Compound  Space group  Method  Average volume per atom [A^3/atom]
hexagonal Ga2SeS  P-6m2  PBE+D3(BJ)  23